With HSE06+D3(BJ), we obtain for triclinic C$_6$H$_4$ClBi$_3$ [P-1] a calculated energy gap of 0.59 eV.
With HSE06, we obtain for Ag3CoCu6Al2 [Cm] (on the lattice of Ru3CoCu6Al2) a calculated energy gap of 0.00 eV.
Calculations on orthorhombic SrLaVO$_4$ [Cmmm] with r²SCAN yield a calculated energy gap of 0.00 eV.
Calculations on C18H8B2N4O4 [P-1] (at 2 GPa) with LDA yield a calculated energy gap of 0.33 eV.
With GW (G0W0 from r2SCAN), we obtain for triclinic C$_2$Cl$_{16}$Si$_6$ [P-1] (at a pressure of 3 GPa) a calculated energy gap of 7.09 eV.
With HSE06, we obtain for orthorhombic Ca$_2$CO$_4$ [Pnma] a calculated energy gap of 5.47 eV.
Calculations on tetragonal Ge$_2$TeSe [P4/mmm] ([110] axis strained uniaxially by +0.5%) with rev-vdW-DF2 yield a calculated energy gap of 0.00 eV.
With HSE06, we obtain for orthorhombic Fe$_4$Ni$_5$Pt [Amm2] a calculated energy gap of 0.00 eV.